DFT results

## BiSb2GaSe6, sheet
PBEsol results
EA: 4.8 eV

## MnS$_2$O$_6$F$_2$ (P$\bar{3}$, #147), sheet, layer number N = 1
r2SCAN+rVV10 results
EA: 2.3 eV